r2SCAN run on rhombohedral Ni3(O2)4 [R-3, no. 148], (10-11)-oriented surface finished: ΔE_OOH* (r2SCAN) = 3.80 eV
r2SCAN run on cubic PdO2 (palladium oxide) [Pa-3, no. 205], (111)-oriented surface, slab: large finished: ΔE_OOH* (r2SCAN) = 3.98 eV
r2SCAN run on 1T-NbTe2 [P-3m1], (0001) surface, slab: large finished: ΔE_OOH* (r2SCAN) = 4.68 eV